Computed values

We ran DFT-r2SCAN on Rh5IrPd2 (I4/mmm) and found that its Rh 4d electron count per atom (filled states) is 8.1, its occupied Rh 4d band center relative to the Fermi level is -3.02 eV, its Ir 5d electron count per atom (filled states) is 7.7, its occupied Ir 5d band center relative to the Fermi level is -3.82 eV, its Pd 4d electron count per atom (filled states) is 9.2 and its occupied Pd 4d band center relative to the Fermi level is -3.11 eV.
When P5 Sr1 (Pnma) is calculated with DFT-r2SCAN, the P 3p electron count per atom (filled states) is 3.6 and the occupied P 3p band center relative to the Fermi level is -4.71 eV.
We ran DFT-r2SCAN on Li1 S2 Sb1 (R-3) and found that its Sb 5s electron count per atom (filled states) is 1.8, its occupied Sb 5s band centre relative to the VBM is -8.29 eV, its Sb 5p electron count per atom (filled states) is 2.5, its S 3p electron count per atom (filled states) is 4.8 and its occupied S 3p band centre relative to the VBM is -2.30 eV.
We ran r²SCAN+rVV10 on NaInSnSe4 (I-4) and found that its In 5s electron count per atom (filled states) is 1.0, its occupied In 5s band centre relative to the VBM is -5.58 eV, its In 5p electron count per atom (filled states) is 1.6, its Sn 5s electron count per atom (filled states) is 1.2, its occupied Sn 5s band centre relative to the VBM is -7.38 eV and its Sn 5p electron count per atom (filled states) is 2.1.